Computed values

When HgHf2Ti (space group P4/mmm) (on the lattice of MgHf2Ti) is calculated with PBEsol, the mean Fermi velocity is 2.526 10⁵ m/s.
We ran r2SCAN on titanium monosilicide (TiSi) (space group P4/mmm, tetragonal) and found that its mean Fermi velocity is 5.300 10⁵ m/s.